First-principles data

Formula & Symmetry & Functional & Remark & ΔH$_{f}$ [eV atom⁻¹] \\
\hline
ordered Hf$_{0.75}$Ti$_{0.25}$RhSi & Cc, No. 9 & r²SCAN & - & -1.09 \\
LaLi$_{2}$KBr$_{6}$ & R3, No. 146 & GGA-PBEsol & - & -1.87 \\
In3PAs2 & I-4m2 & r²SCAN & - & -0.38 \\
In$_{2}$Al$_{5}$As$_{4}$Bi$_{3}$ & R3m, No. 160 & r²SCAN & - & -0.26 \\
SnSc$_{4}$Te$_{4}$ & C2/m, No. 12 & GGA-PBEsol & - & -1.10 \\
HfZrCuAgSn4 & Pmm2 & vdW-DF3-opt2 & doubtful: it includes the strain energy of another functional's geometry & -0.26 \\
RhRuP & F$\bar{4}$3m, No. 216 & PET-OMat-S (machine-learned potential) & - & -0.54 \\
Ga$_{2}$Sc$_{6}$N & Fm$\bar{3}$m, No. 225 & GGA-PBEsol & - & -0.83 \\
Li2GeO3 & Cmc21 & r²SCAN & doubtful: it includes the strain energy of another functional's geometry & -2.10 \\
RuMoCa$_{2}$O$_{6}$ & C2/m, No. 12 & r2SCAN+rVV10 & doubtful: it includes the strain energy of another functional's geometry & -2.39 \\
SiTe$_{2}$ & I4/mcm, No. 140 & GGA-PBEsol & - & 0.26 \\
ordered Zr$_{0.5}$Hf$_{0.5}$Ga$_{2}$ & P6/mmm, No. 191 & r2SCAN-L & doubtful: it includes the strain energy of another functional's geometry & -0.40 \\
Zn$_{3}$W$_{3}$O$_{8}$ & R$\bar{3}$m, No. 166 & DFT-LDA & doubtful: it includes the strain energy of another functional's geometry & -1.87 \\
CuMoZr$_{6}$ & Pmmm, No. 47 & HSE & - & 0.00 \\
CrCa$_{6}$SO$_{7}$ & F$\bar{4}$3m, No. 216 & GGA-PBEsol & - & -2.55 \\
Ni$_{4}$ZrHf$_{2}$As$_{4}$ & I$\bar{4}$2m, No. 121 & MACE-MPA-0 (machine-learned potential) & - & -0.67 \\